Simulation summary

[RPBE on r2SCAN+rVV10 geometries] ferroelectric Pca2_1 Hf0.5Zr0.5O2(001) film sandwiched between W(110) electrodes under short-circuit conditions, 8 cation planes thick, ordered alloy, bcc W strained to fit the film, abrupt single-domain model, polarization counted from cubic fluorite, with Ta in place of all the outermost cations and 1/2 O added for each outermost cation at its top interface, polarized away from the top interface (remark: not checked against measurements): shift of the top interface's electron barrier from the stoichiometric interface's = 0.29 eV
[LDA on r2SCAN+rVV10 geometries] a shorted capacitor of wurtzite Al0.67Sc0.33N (0001) between Pt(111) electrodes, 8 cation planes thick, ordered alloy with zigzag chains of the rarer cation, fcc Pt strained to fit the film, abrupt single-domain model, with 2/3 N added for each outermost cation at its top interface, polarized toward the top interface (remark: not checked against measurements): shift of the top interface's electron barrier from the stoichiometric interface's = 0.00 eV
[RPBE on r2SCAN+rVV10 geometries] ferroelectric Pca2_1 Hf0.5Zr0.5O2(111) film sandwiched between Ru(0001) electrodes under short-circuit conditions, 6 cation planes thick, ordered alloy, hcp Ru strained to fit the film, abrupt single-domain model, polarization counted from cubic fluorite, with Ta in place of all the outermost cations and 1/2 O added for each outermost cation at its top interface, polarized away from the top interface (remark: not checked against measurements): shift of the top interface's electron barrier from the stoichiometric interface's = -0.57 eV
[r2SCAN+rVV10] metal-ferroelectric-metal stack of (001)-oriented P4mm PbTiO3 and Pt(001) electrodes at zero bias, 17 cation planes thick, ending in TiO2, fcc Pt strained to fit the film, abrupt single-domain model, with Hf in place of all the outermost cations at its top interface, polarized toward the top interface (remark: not checked against measurements): shift of the top interface's electron barrier from the stoichiometric interface's = 1.38 eV
[RPBE on r2SCAN+rVV10 geometries] shorted FeCAP made of (001)-oriented Pca21 Hf0.5Zr0.5O2 and (111)-oriented, titanium-terminated TiN electrodes, ordered alloy slab spanning 8 cation planes, NaCl-structure TiN constrained to the film's in-plane lattice, one domain, abrupt interfaces, 1/2 extra nitrogen per outermost cation at the top interface, P referenced to cubic fluorite and pointing at that interface (remark: not checked against measurements; a band edge is near the Fermi level in r2SCAN+rVV10, so carriers may spill into the film; the reference film became distorted at an interface): shift of the top interface's electron barrier from the stoichiometric interface's = -0.18 eV
[PBEsol on r2SCAN+rVV10 geometries] ferroelectric Pca2_1 Hf0.5Zr0.5O2(001) film sandwiched between Mo(110) electrodes under short-circuit conditions, 8 cation planes thick, ordered alloy, bcc Mo strained to fit the film, abrupt single-domain model, polarization counted from cubic fluorite, with 1/6 O removed for each outermost cation at its top interface, polarized away from the top interface (remark: not checked against measurements): shift of the top interface's electron barrier from the stoichiometric interface's = 0.06 eV
[RPBE on r2SCAN+rVV10 geometries] a shorted capacitor of wurtzite Al0.67Sc0.33N (0001) between Ti-ended TiN(111) electrodes, 8 cation planes thick, ordered alloy with zigzag chains of the rarer cation, rock-salt TiN strained to fit the film, abrupt single-domain model, with 2/3 N added for each outermost cation at its top interface, polarized toward the top interface (remark: not checked against measurements; the electrode is strained by up to 5.6%): shift of the top interface's electron barrier from the stoichiometric interface's = -0.05 eV
[r2SCAN+rVV10] wurtzite Al0.67Sc0.33N(0001) film sandwiched between two Al(111) electrodes under short-circuit boundary conditions, 8 cation planes thick, ordered alloy with zigzag chains of the rarer cation, fcc Al strained to fit the film, abrupt single-domain model, with 1/3 H added for each outermost cation at its top interface, polarized away from the top interface (remark: not checked against measurements; an electrode reconstructed; an electrode reconstructed in the reference capacitor): shift of the top interface's electron barrier from the stoichiometric interface's = 0.04 eV